First-principles data

Q: What does DFT-PBE give for tetragonal CoNiSi4 in P4/mmm, tetragonal?
A: The calculated density is 4.895 g/cm3 and the ⟨dNN⟩ is 2.322 Å.

Task: estimate the DFT (LDA) result for rhombohedral BaSnS2 in R-3m, rhombohedral.
Answer: me* 0.26 m₀